First-principles data

Compound, Symmetry, Theory, Result
YRuRhSi2, "I-4m2, no. 119", DFT-r2SCAN, V_zz(Y) -6.26 ×10²¹ V/m²; quadrupole asymmetry parameter for yttrium 0.00; V_zz(Ru) 0.94 ×10²¹ V/m²; quadrupole asymmetry parameter for ruthenium 0.00; unsigned quadrupole coupling constant (QCC) of Ru 10.5 MHz; Ru NQR frequency ν_NQR (highest line) 3.14 MHz
AgZn2WO6, "C2/m, no. 12", DFT-r2SCAN, V_zz(Ag) -4.43 ×10²¹ V/m²; quadrupole asymmetry parameter for silver 0.55; V_zz(Zn) -5.93 ×10²¹ V/m²; quadrupole asymmetry parameter for zinc 0.79; unsigned quadrupole coupling constant (QCC) of Zn 17.5 MHz; Zn NQR frequency ν_NQR (highest line) 4.79 MHz
Rb2CeScSe4, "P2/m, no. 10", r²SCAN+rVV10, V_zz(Sc) 0.88 ×10²¹ V/m²; quadrupole asymmetry parameter for scandium 0.50; unsigned quadrupole coupling constant (QCC) of Sc 4.68 MHz; Sc NQR frequency ν_NQR (highest line) 0.976 MHz
BaAg2In2, C2/c, DFT-r2SCAN, V_zz(Ba) 5.87 ×10²¹ V/m²; quadrupole asymmetry parameter for barium 0.47; unsigned quadrupole coupling constant (QCC) of Ba 33.5 MHz; Ba NQR frequency ν_NQR (highest line) 17.4 MHz; V_zz(Ag) 9.43 ×10²¹ V/m²; quadrupole asymmetry parameter for silver 0.16